DFT results

ωB97M-V/SMD//B3LYP-D4 with 12 explicit outer waters gives the acid dissociation [Cu(C6H6O7)(H2O)3] ⇌ [Cu(C6H5O7)(H2O)3]⁻ + H⁺ in water (ligand, in any protonation state: citrate) (remark: this method missed its lab check; the method's mean absolute error on like measurements is 1.6 log units) a pKa at 25 °C of 2.7 and a standard Gibbs energy of reaction at 25 °C of 15.6 kJ/mol. ωB97M-V/SMD//B3LYP-D4 with 12 explicit outer waters plus a DLPNO-CCSD(T) correction found without them gives the acid dissociation [YCl2(H2O)6]⁺(aq) ⇌ [YCl2(OH)(H2O)4](aq) + H2O + H⁺(aq) (remark: the same calculation in ωB97M-V/SMD missed its lab check; the method's mean absolute error on like measurements is 1.9 log units; a species may have a lower form) a pKa at 25 °C of 8.5.